First-principles data

Task: estimate the DFT (r2SCAN) result for Cs$_2$PtHgCd [Immm, no. 71].
Answer: r2SCAN square-wire resistivity ρ (w = 8 nm, T = 300 K) 28.7 uOhm cm

Q: What does DFT (r2SCAN) give for AuAlTe$_2$ [I$\bar{4}$2d, no. 122]?
A: The formation enthalpy is -0.35 eV/atom.

Task: estimate the r²SCAN, from the optical spectrum result for Sr$_4$Bi$_3$Te [Pm$\bar{3}$m, no. 221].
Answer: Drude plasma energy ħω_p 2.64 eV

Q: What does r²SCAN+rVV10 give for Rb$_2$Hg$_3$S$_4$ [Ibam, no. 72]?
A: The mass per unit volume is 6.10 g/cm3, the energy above the convex hull of competing phases is -52 meV atom⁻¹ and the cohesive energy (E$_{coh}$) is 2.51 eV/atom.

Q: What does an independent-particle absorption spectrum (r²SCAN, shifted to HSE06's gap) give for Cs$_2$TeO$_3$ (cesium tellurite) [P$\bar{3}$, no. 147] (remark: by direct transitions alone, 0.12 eV above the indirect gap)?
A: The photon energy at which the absorption coefficient reaches 1 μm⁻¹ is 4.85 eV.

Task: estimate the r²SCAN, Reuss's bound at 300 K result for PrNi$_2$Pt$_3$ [P6/mmm, no. 191].
Answer: bulk modulus in the Reuss approximation at T = 300 K from the r2SCAN meta-GGA 179.9 GPa

Task: estimate the DFT (r2SCAN) result for CsLiThTe$_3$ [Cmcm, no. 63].
Answer: formation enthalpy -1.47 eV/atom

Task: estimate the hybrid DFT (HSE06) result for K$_2$Ge(OH)$_6$ [R$\bar{3}$, no. 148].
Answer: calculated direct band gap 6.27 eV